DFT results

We ran r2SCAN+D3(BJ) on Al₄PN₃ in P4̄3m (remark: without LO-TO splitting) and found that its ω_max(Γ) is 592 cm⁻¹.

We ran SCAN on the Ag-In compound AgIn in P3m1 (uniaxially strained by +1.6% along [0001], zero transverse strain) (remark: doubtful) and found that its N(E) within ~0.2 eV of E_F is 0.311 states/eV per atom.

We ran MACE-MPA-0 (machine-learned potential) on AlInO₃ (aluminum indium oxide) in R3c (uniaxial [112̄0] strain of -3%) and found that its V/N is 10.4 Å^3/atom.

We ran optB88-vdW on Ag₂ZnIn₂S₅ (silver zinc indium sulfide) in P3m1 and found that its V/N is 25.8 Å^3/atom.

When TaNbO₅ (tantalum niobium oxide) in Pmn2₁ (biaxially strained by -0.75% in the (010) plane) is calculated with PET-MAD-S 1.6+D3(BJ) (machine-learned potential), the strain energy per atom is 1.914 meV per atom and the half-trace of the in-plane stress tensor (compression negative) is -3.035 GPa.

We ran PBE on ordered Ba₀.₅Ca₀.₅TiO₃ in P4/mmm (-2.4% biaxial (110) strain at constant perpendicular cell length) and found that its average nearest-neighbor distance ⟨d_NN⟩ is 2.079 Å, its min. Ti–1NN distance is 1.868 Å and its distance from Ti to its farthest first-shell neighbor is 1.982 Å.

We ran r²SCAN on AlBAs₂ in R3m (constrained to the AlBP₂ lattice) and found that its average nearest-neighbor distance ⟨d_NN⟩ is 2.099 Å and its avg. 1NN shell distance (As site) is 2.142 Å.

We ran PBE on the Ir-Co compound IrCo₃ in Pm3̄m (constrained to the TiCo₃ lattice) and found that its N(E) within ~0.2 eV of E_F is 1.542 states/eV per atom, its Fermi velocity averaged over the Fermi surface is 2.715 10⁵ m/s, its spin polarization near E_F is -25.08 % and its largest atomic spin magnetic moment is 1.496 μB.

We ran PET-OMat-S (machine-learned potential) on VNbO₄ (vanadium niobium oxide) in Cmmm and found that its V/N is 11.6 Å^3/atom.

We ran rVV10 on MoPtS₄ (molybdenum platinum sulfide) in P6̄m2 (constrained to the MoPtSe₄ lattice) and found that its N(E) within ~0.2 eV of E_F is 0.493 states/eV per atom.

When Ti2SiGe in Pmmm (+1.5% biaxial strain in the (001) plane) is calculated with PET-MAD-S 1.6 (machine-learned potential), the V/N is 15.3 Å^3/atom.

We ran LDA on Au₂PbPSb in Amm2 and found that its N(E) within ~0.2 eV of E_F is 0.392 states/eV per atom.

When a sheet of GeSb2Te4 is calculated with PBE (remark: doubtful), the CBM depth below vacuum is 4.56 eV.

We ran PBEsol on Ba₂ScNbO₆ (barium scandium niobium oxide) in P4/mmm (remark: doubtful) and found that its harmonic average of the effective mass of holes over crystal directions is 1.652 m0.

When D022 NbAl₃ (uniaxial [001] strain of +1.2%) is calculated with SevenNet-0 (machine-learned potential), the V/N is 16.2 Å^3/atom.

When GeO₂ in I4/m is calculated with PBE+D3(BJ), the D_calc is 4.958 g/cm^3, the average nearest-neighbor distance ⟨d_NN⟩ is 1.896 Å, the a is 9.839 Å, the cell parameter along the c axis is 2.895 Å and the shortest distance between germanium and a neighbouring atom is 1.888 Å. Experimentally, GeO2 (phase not stated) has a density of 4.25 g/cm³.